First-principles data

| compound | space group | case | theory | cell volume per atom [A^3/atom] |
|---|---|---|---|---|
| Zn₆O₄SeS | P3̄m1 | - | DFT-PBEsol | 12 |
| PdFe | P6₃/mmc | - | MACE-MPA-0 (machine-learned potential) | 14 |
| GaInSb₂ | P3m1 | -1% isotropic strain within the (0001) plane | PW91 | 32 |
| MnCoS2 | R-3m | -2% uniaxial strain along [0001] | DFT-PBEsol | 13 |
| Ge₃Si₃N₈ | R3 | -1.2% isotropic strain within the (0001) plane | MACE-MPA-0+D3(BJ) (machine-learned potential) | 10 |
| Cd3ZnS4 | P-43m | at 4.5 GPa | DFT-r2SCAN | 22 |
| Na₆O₂BrI | P4/mmm | +0.5% isotropic strain within the (100) plane | DFT-PBE | 21 |
| InYH₆O₆ | P6̄ | - | MACE-MPA-0 (machine-learned potential) | 9 |
| PtPdGeSi | Pmn21 | - | PET-OMat-S (machine-learned potential) | 16 |
| GaIn₃As₄ | Pmm2 | +1% isotropic strain within the (001) plane | SevenNet-0 (machine-learned potential) | 28 |
| CuIn5Se8 | P-42m | - | DFT-PBEsol | 27 |
| NbAlCs₄Br₁₂ | R3̄m | - | optB88-vdW | 34 |
| Ga₂NP | P3m1 | +1.5% [112̄0] uniaxial strain | DFT-PBE | 16 |
| AlGaP2 | P3m1 | - | GFN1-xTB (tight binding) | 22 |
| ScNiLa₂O₆ | P4/mmm | - | MACE-MPA-0 (machine-learned potential) | 13 |
| SnSi₇ | P3m1 | -1% isotropic strain within the (0001) plane | PET-MAD-S 1.6 (machine-learned potential) | 21 |